DFT results

| Formula | Space group | Case | Functional | Calculated electronic band gap [eV] |
|---|---|---|---|---|
| In3GaSe4 | I-42m | +1.5% uniaxial strain along [001], other dimensions held | r²SCAN | 0.2 |